PBEsol run on PtNiGeSi (P2_1), under biaxial strain of +2% in the (100) plane finished: DOS at E_F = 0.447 states/eV per atom, energy relative to the unstrained structure = 3.928 meV per atom, direction-averaged in-plane stress σ_ip (positive for tension) = 2.375 GPa
PBEsol run on TiTa (Cmmm) finished: DOS at E_F = 1.771 states/eV per atom, average Fermi velocity = 3.571 10⁵ m/s
LDA run on IrSe2 (P-3m1), +2.4% biaxial strain in the (0001) plane, other dimensions held finished: DOS at E_F = 0.634 states/eV per atom, average Fermi velocity = 4.022 10⁵ m/s, energy relative to the unstrained structure = 15.89 meV per atom, direction-averaged in-plane stress σ_ip (positive for tension) = 5.497 GPa
RPBE run on In2TeS (R-3m) finished: DOS at E_F = 0.513 states/eV per atom, average Fermi velocity = 7.699 10⁵ m/s
PBE run on Ta2MoHg (Fm-3m), pressurized to 12 GPa (remark: doubtful) finished: DOS at E_F = 0.243 states/eV per atom, average Fermi velocity = 2.427 10⁵ m/s
LDA run on bcc Fe (Im-3m), ε_[110] = +2.25%, uniaxial finished: DOS at E_F = 1.016 states/eV per atom, average Fermi velocity = 4.188 10⁵ m/s, spin polarization P close to the Fermi level = 33.81 %, highest spin moment of any atom = 1.938 Bohr magnetons, stress along the uniaxial loading direction (positive for tension) = 6.952 GPa [experiment: unstrained Fe (α, Im-3m): ordered moment 2.175 μB (for Fe, 300 K, spin moment)]
PBEsol run on Ta2NbC3 (P-62m), at 4 GPa finished: DOS at E_F = 0.654 states/eV per atom
r2SCAN run on SnCdTe2 (P4/nmm), pressurized to 4 GPa finished: DOS at E_F = 0.185 states/eV per atom
PBE run on Tl5Ga3 (C2/m) finished: DOS at E_F = 0.510 states/eV per atom
LDA run on HfTiN (Pmn2_1) finished: DOS at E_F = 0.477 states/eV per atom
LDA run on Mo3S4Se2 (P-3m1) finished: DOS at E_F = 0.447 states/eV per atom
PBEsol run on Mg2LiSc3In2 (P-4m2) finished: DOS at E_F = 0.809 states/eV per atom